- monoclinic HfO2, Cu_i-S_O associate, charge 0, spin 1/2, on the O site with 3 Hf at a mean 2.08 Å, about C1 symmetry, nucleus: S with 1 Cu at 2.20 Å and 3 Hf at 2.42 to 2.54 Å, part of the defect, 2.2 Å from the atom with the most spin: PBEsol on HSE06 geometries (remark: this charge is never the stable one; the isotropic part lacks core polarization) isotropic ³³S hyperfine coupling a 3.31 MHz, axial ³³S hyperfine coupling b (A∥ = a + 2b) 0.98 MHz